DFT results

amorphous InGaZnO4 of low density (5.24 g/cm³), O atom (neighbours Ga at 1.84 Å (which has 3 O), Zn at 1.99 Å (4 O), In at 2.04 Å (4 O); 3.5 Å from the defect) at an O vacancy holding one H (charge 0; as H on metal; the missing O was bonded to 2 In, 1 Ga and 1 Zn; nearest metals Zn at 1.7 Å, Ga at 1.9 Å, In at 2.3 Å, In at 2.6 Å and In at 3.9 Å) / HSE06 on r²SCAN geometries (remark: not checked against measurements; a learned potential made the glass; this form is never the stable one in HSE06) / oxygen-17 isotropic hyperfine coupling (HFC): -66.4 MHz / ¹⁷O hyperfine principal value (smallest in magnitude): -54.0 MHz / principal ¹⁷O hyperfine coupling constant of intermediate magnitude: -54.9 MHz / oxygen-17 principal hyperfine parameter A of largest magnitude: -90.2 MHz
amorphous multicomponent oxide with In, Ga and Zn cations in a mole ratio of 1:3:6, O atom (neighbours Zn at 1.96 Å (which has 3 O), Zn at 2.05 Å (4 O), In at 2.19 Å (5 O), In at 2.26 Å (5 O); 2.94 Å from the defect) at an O vacancy holding one H (charge 0; as H on metal; the missing O was bonded to 1 Ga and 3 Zn; nearest metals Zn at 1.5 Å, Zn at 1.9 Å, Zn at 2.3 Å, Ga at 2.5 Å and In at 3.6 Å) / LAK on r²SCAN geometries (remark: not checked against measurements; a learned potential made the glass; it may ionize in a larger cell; this form is never the stable one in HSE06) / oxygen-17 isotropic hyperfine coupling (HFC): -42.9 MHz / ¹⁷O hyperfine principal value (smallest in magnitude): -35.5 MHz / principal ¹⁷O hyperfine coupling constant of intermediate magnitude: -35.5 MHz / oxygen-17 principal hyperfine parameter A of largest magnitude: -57.6 MHz